Computed values

Formula, Case, Functional, Remark, Quadrupole coupling C_Q of ¹⁷O [MHz]
amorphous InGaZnO4 (a-InGaZnO4), "O atom (bonded to 2 Ga and 2 Zn at 1.87 to 2.24 Å), pristine, quenched model 6", r²SCAN with semicore states, such values missed their lab check; a learned potential made the glass, -2.94